Calculated properties

Compound & Symmetry & Case & Method & Computed widest gap in the density of states around E$_{F}$ [eV] & Computed E$_{gap}$ (HOMO-LUMO) [eV] \\
\hline
Al1 As1 B2 P2 & P2$_{1}$, monoclinic & neutral boron vacancy (next to 4 P), periodic cell with 48 atoms & r²SCAN & 0.486 & 0.000 \\